[r2SCAN + SOC] CsGa₇ (space group R-3m), r2SCAN lattice parameters and atomic positions: ballistic conductance per unit area across the (0001) plane = 0.0571 ×10¹⁵ S/m², ballistic conductance per unit area across the (10-10) plane = 0.184 ×10¹⁵ S/m², ballistic conductance per unit area across the (11-20) plane = 0.185 ×10¹⁵ S/m², ballistic conductance per unit area across the (10-11) plane = 0.181 ×10¹⁵ S/m²
[LC-ωPBE-D3(BJ)/SMD//B3LYP-D4] NH₃-assisted Si(NH₂)₂(OH)-NHSiH₃ + H2O reaction (aqueous Si–N cleavage, silicon nitride cluster model), 3 extra explicit H2O, [etchant] = 1 M, associative pathway (remark: this method missed its lab check; in ωB97M-V/SMD it lies below a neighboring minimum, so is no barrier from that side): Gibbs free energy of the second transition state (H transfer) relative to the separated reactants at 25 °C = 44.3 kJ/mol, ΔG_TS4 relative to the sum of the isolated reactants (H transfer, T = 25 °C) = 29.6 kJ/mol
[PBEsol (partly with r2SCAN force constants) + T-matrix and Boltzmann transport] wurtzite GaN (space group P63mc), Zn on Ga's site, charge -1, no free-carrier scattering, 1e20 defects/cm³, averaged over directions (remark: the same calculation in r2SCAN missed its lab check on dopants that give free carriers; the defect's scattering is probably a little low): phonon heat conductivity at a temperature of 200 K = 291 W/mK, phonon heat conductivity at a temperature of 400 K = 130 W/mK, phonon heat conductivity at a temperature of 600 K = 84.5 W/mK
[LAK on r2SCAN geometries] amorphous In-Ga-Zn oxide (In:Ga:Zn = 1:1:2), Zn atom (bonded to 4 O at 1.84 to 2.26 Å), defect-free, quenched sample 2 (remark: such values missed their lab check; a learned potential made the glass): ⁶⁷Zn quadrupole coupling C_Q (eQV_zz/h) = -40.1 MHz
[r2SCAN+rVV10] freestanding HfO₂ membrane with (010) faces and 6 cation layers, derived from the antipolar orthorhombic Pbca polymorph, Miller indices referred to a 10.0 × 5.2 × 5.0 Å cell, under -3% biaxial strain, clean surfaces (remark: not checked against measurements): bulk in-plane stress parallel to the 4.89 Å cell axis at the film's strain (negative if compressive) = -13.15 GPa, in-plane normal stress of the equally strained bulk transverse to the 4.89 Å lattice vector (positive in tension) = -12.05 GPa, bulk shear stress magnitude τ at the same strain (in-plane, along the 4.89 Å cell edge) = 0.01 GPa, tensile (+) or compressive (−) surface stress along the cell's 4.89 Å axis = 1.79 N/m, surface stress f⊥ (perpendicular to the 4.89 Å cell edge, positive for tension) = 1.36 N/m, magnitude of the surface shear stress along the 4.89 Å cell edge = 0.02 N/m
[HSE06 on r2SCAN geometries] amorphous In-Ga-Zn oxide (In:Ga:Zn = 4:2:3), hydroxyl's H at interstitial H (charge +1) (remark: such values missed their lab check, which had only other elements; a learned potential made the glass; some sites aren't minima in HSE06; some sites include a lasting rearrangement of the glass): ²H quadrupole coupling e²qQ/h (C_Q), average magnitude over the 6 sites with the H-bearing O bonded to 1 In and 2 Zn = 0.251 MHz
[r2SCAN meta-GGA] ferroelectric LiTaO3 (space group R3c), Sb on Ta's site: antimony Bader net charge at a total defect charge of 0 = 3.14 e, antimony Bader net charge at a total defect charge of -2 = 2.15 e
[ωB97M-V//ωB97X-D3(BJ)] gas-phase dissociation SnF4(py)⁻ → SnF3(py)⁻ (as loosely held pieces) + F, py: pyridine (remark: not checked against measurements): energy of dissociation at 0 K = 2.63 eV
[DFT (PBEsol)] Ag substituting for Ni at the Σ3 (112)[1-10] symmetric tilt grain boundary in CsCl-type NiAl, one solute atom per 0.80 nm² (remark: not checked against measurements): energy of the solute at its most stable segregation site minus that on a substitutional site in bulk NiAl = -0.32 eV
[scalar-relativistic ωB97M-V] isolated neutral Ta–Au diatomic system, most stable electronic state found, E = 0 for the dissociated atoms (remark: not checked against measurements; lacks spin-orbit coupling, which matters here): pair interaction energy at an interatomic distance of 1.8 Å = 6.176 eV, pair interaction energy at an interatomic distance of 2 Å = 1.022 eV, pair interaction energy at an interatomic distance of 2.2 Å = -1.063 eV
[rev-vdW-DF2//r2SCAN+rVV10] rearranged form of bare β-Si3N4(0001), after replacing 2 N by 3 O at 5.3 places per nm², reaction 2 N(surface) + 3/2 O2(g) → 3 O(surface) + N2(g), surface area of 1.50 nm² per cell (remark: not checked against measurements; a rebuilt layer, which a real surface needn't reach; its edge-sharing tetrahedra may be unusually reactive; the slab may be too thin): avg. reaction energy, zero to current coverage = -10.40 eV
[r2SCAN meta-GGA] InGaZnO₄ (space group P2/m), nearest-neighbor N_O–Li_Zn pair, Ga and Zn ordered in rows, charge +3, C1 symmetry, local vibrational mode: the 2nd highest of 3 found about its light atoms, an asymmetric O-N-O stretch (remark: its lab check passed, but had no case like this; further local modes may be missing): harmonic ¹⁴N → ¹⁵N isotope shift for the defect N atom = -16.7 cm^-1, isotope shift Δω of the harmonic mode frequency for the ⁶Li defect relative to the ⁷Li defect = 3.0 cm^-1